Calculated properties

Q: What does r2SCAN+rVV10 on r2SCAN geometries give for one impact of a neutral 8 eV He atom on clean W(100) (incident along the normal, on a line that passes 0.93 Å from W at the top and 1.44 Å from W 1.5 Å below the top, slab at 0 K, at the moment of the greatest force on the projectile) (remark: not checked against measurements; one trajectory, not a mean)?
A: The potential energy relative to the slab at rest and the projectile at infinity is 4.83 eV.

Q: What does rev-vdW-DF2//r2SCAN+rVV10 give for the reaction O-H* + Ru(EtCp)2 → O-Ru(EtCp)* + EtCpH (Ru(EtCp)2 = bis(ethylcyclopentadienyl)ruthenium) at a full inhibitor layer of trimethoxy(propyl)silane (bound by Si(nPr)(OMe)3 + H* → SiC5H13O2* + CH4O; 1.8 per nm²) on TiN(111) surface with a full O monolayer at bulk-continuation N sites, one in three O present as O-H (1.62 nm² of surface per supercell) (remark: not checked against measurements)?
A: The overall energy change of reaction from isolated reactants to isolated products is 1.86 eV.